Simulation summary

| formula | symmetry | system | method | remark | result |
|---|---|---|---|---|---|
| barium hafnium arsenide BaHfAs₂ | R-3m | (11-20) facet, film thickness 10.0 Å | r²SCAN+SOC | - | work function 3.32 eV |
| Ni2CuAl5 | R3m | neutral Ni vacancy (12-fold site), 32-atom cell | HSE | - | N(E) within ~0.4 eV of EF 0.295 states/eV per atom |
| hafnium vanadium nitride Hf₃VN | Cmcm | - | r²SCAN+rVV10 | - | ΔEf -0.73 eV atom⁻¹ |
| Au2Ag7Ga2 | C2/m | (110) surface, 13.9 Å film | HSE | - | work function 4.25 eV |
| Bi₅SbTe₉ | P3m1 | neutral Bi-site vacancy (VBi) (site 1 of 5), 45-atom simulation cell, with respect to the elemental phases | HSE06+D3(BJ) | doubtful: it includes the strain energy of another functional's geometry | E_form 3.73 eV |
| RuGeSi | P4/nmm | (001) surface, 10.7 Å film | r²SCAN+SOC | doubtful | work function 4.75 eV |
| Ti3TaMn2 | P4/mmm | (110) surface, 8.4 Å film | MACE-MPA-0 (machine-learned potential) | - | surface formation energy 2.01 J/m2 |
| intermetallic TiNbRu₆ | P4/mmm | neutral Ti-on-Ru antisite (TiRu) (next to 8 Ru and 4 Ti), 32-atom simulation cell, with respect to the elemental phases | r²SCAN+SOC | doubtful: it includes the strain energy of another functional's geometry | E_form -0.74 eV |